compound & symmetry & case & method & remark & transition level (7+/5+) above E$_v$ [eV] & transition level (7+/5+) below E$_c$ [eV] \\
\hline
alpha-aluminum(III) oxide & R$\bar{3}$c, no. 167 & C-for-O substitution adjacent to a Zr-for-Al substitution & DFT-HSE06 & C_O–Zr_Al(+7) has rearranged away from the named sites; C_O–Zr_Al(+7) may not be converged; C_O–Zr_Al(+5) may not be converged; the host may rearrange around C_O–Zr_Al(+5); the host may rearrange around C_O–Zr_Al(+7) & 0.42 & 7.68 \\